DFT results

At the r2SCAN level, trigonal VWC in P3m1, no. 156 shows a volumetric mass density of 11.77 g cm⁻³, an energy above the lowest-energy combination of other phases of 91 meV per atom, a cohesive energy Ec of 7.08 eV atom⁻¹ and a total DOS at the Fermi energy of 0.45 per eV per atom. According to r2SCAN+rVV10, orthorhombic TlCuFe₂S₄ in Fmm2, no. 42 has a volumetric mass density of 4.17 g cm⁻³, an energy above the lowest-energy combination of other phases of 109 meV per atom and a cohesive energy Ec of 4.02 eV atom⁻¹. At the PBE level, hexagonal NpPd₂Al₃ in P6/mmm, no. 191 shows a volumetric mass density of 8.23 g cm⁻³, an energy above the lowest-energy combination of other phases of 81 meV per atom, a cohesive energy Ec of 4.38 eV atom⁻¹ and a total DOS at the Fermi energy of 0.96 per eV per atom. At the r2SCAN level, BaCdAs in C2/m shows a volumetric mass density of 5.71 g cm⁻³ and a cohesive energy Ec of 2.94 eV atom⁻¹. According to r2SCAN+rVV10, Bi4Ge3Te9 in R-3m has a volumetric mass density of 7.24 g cm⁻³ and a cohesive energy Ec of 2.98 eV atom⁻¹. At the r2SCAN+rVV10 level, ThRuSe3 in Pnma shows a volumetric mass density of 8.81 g cm⁻³ and a cohesive energy Ec of 5.51 eV atom⁻¹. At the PBE level, cubic NaLiSr₂F₆ in Fm-3m, no. 225 shows a volumetric mass density of 4.10 g cm⁻³, an energy above the lowest-energy combination of other phases of 190 meV per atom and a cohesive energy Ec of 4.59 eV atom⁻¹. According to PBE, Hf5Os4Pd in P4/mmm has a volumetric mass density of 16.59 g cm⁻³, an energy above the lowest-energy combination of other phases of 16 meV per atom, a cohesive energy Ec of 7.58 eV atom⁻¹ and a total DOS at the Fermi energy of 0.41 per eV per atom. According to r2SCAN, KSb2 in C2/m has a volumetric mass density of 4.32 g cm⁻³, an energy above the lowest-energy combination of other phases of -17 meV per atom and a cohesive energy Ec of 2.38 eV atom⁻¹. At the r2SCAN level, rhombohedral DyGa₃Ge₃ in R3, no. 146 shows a volumetric mass density of 6.27 g cm⁻³, an energy above the lowest-energy combination of other phases of 27 meV per atom and a total DOS at the Fermi energy of 0.03 per eV per atom. According to PBE, orthorhombic TiIrSi in Pnma, no. 62 has a volumetric mass density of 10.11 g cm⁻³, an energy above the lowest-energy combination of other phases of -230 meV per atom, a cohesive energy Ec of 6.72 eV atom⁻¹ and a total DOS at the Fermi energy of 0.82 per eV per atom. According to r2SCAN+U, monoclinic Li₂NiMnTi₂O₈ in C2/m, no. 12 has a volumetric mass density of 4.07 g cm⁻³ and an energy above the lowest-energy combination of other phases of 25 meV per atom. According to r2SCAN+rVV10, KCrAs in P4/nmm has a volumetric mass density of 3.78 g cm⁻³, an energy above the lowest-energy combination of other phases of -11 meV per atom, a cohesive energy Ec of 2.99 eV atom⁻¹ and a total DOS at the Fermi energy of 0.45 per eV per atom. At the r2SCAN level, triclinic LiMn(SO₄)F in P-1, no. 2 shows a volumetric mass density of 3.10 g cm⁻³, an energy above the lowest-energy combination of other phases of 9 meV per atom and a cohesive energy Ec of 4.58 eV atom⁻¹. According to r2SCAN+U, K₂V₃O₈ fresnoite has a volumetric mass density of 2.87 g cm⁻³ and an energy above the lowest-energy combination of other phases of -17 meV per atom. According to r2SCAN+D4, monoclinic dibromogermane in P2₁, no. 4 has a volumetric mass density of 3.47 g cm⁻³ and an energy above the lowest-energy combination of other phases of 17 meV per atom.